Calculated properties

With r2SCAN0, we obtain for hafnon (HfSiO4) a formation enthalpy of -3.53 eV/atom. In the lab, HfSiO4 (I41/amd) shows a formation enthalpy of -2050.6 kJ/mol (hafnon (zircon structure), 298 K, drop solution calorimetry).